Computed values

Q: What does DFT-r2SCAN give for Mg9In in P-6m2?
A: The bulk modulus B0 is 41 GPa.

Q: What does DFT-r2SCAN give for MnBe8Sn3Si4P16 in #82 (remark: the magnetic order is undecided)?
A: The maximum atomic magnetic moment μ_max is 3.41 μB, the μ_0M_s is 0.06 T, the absolute DOS spin polarization at EF is 100 % and the energy gain of the FM state over the most stable alternative spin configuration is -2 meV per magnetic atom.

Task: estimate the DFT-r2SCAN result for AcIr2Ga4 in #62.
Answer: magnetic moment 0.00 μ_B/atom

Task: estimate the r2SCAN+rVV10 result for BiAuMo2O8 in C2/m.
Answer: calculated density 7.58 g/cm³, energy relative to competing phases 58 meV per atom and energy of cohesion 5.11 eV per atom

Task: estimate the r2SCAN+rVV10 result for CsYZnTe3 in #63.
Answer: magnetic moment 0.00 μ_B/atom

Q: What does DFT-r2SCAN give for Th2Pt2Au in P4/mbm?
A: The mean atomic volume is 23.3 A^3/atom.

Task: estimate the DFT-HSE06 result for BeIn2GeN4 in Pmn21.
Answer: theoretical band gap 2.14 eV

Task: estimate the DFT-PBEsol result for La2Pd6P3 in P-62m.
Answer: calculated density 8.67 g/cm³, energy relative to competing phases 28 meV per atom and N(EF) 0.38 per eV per atom

Task: estimate the DFT-HSE06 result for Ba24FeSn7O40 in C2.
Answer: theoretical band gap 1.89 eV

Q: What does r2SCAN+rVV10 give for Rh2NbIn in Fm-3m?
A: The magnetic moment is 0.27 μ_B/atom.

Q: What does r2SCAN+rVV10 give for the (100) facet of ordered Hg0.25Cd0.75Se in #215?
A: The surface energy γ is 0.56 J m-2.

Task: estimate the DFT-r2SCAN result for the (1-12) surface of 6-MnP4 in P-1 (no spin) (remark: perhaps lowered by a distortion).
Answer: surface energy γ 1.11 J m-2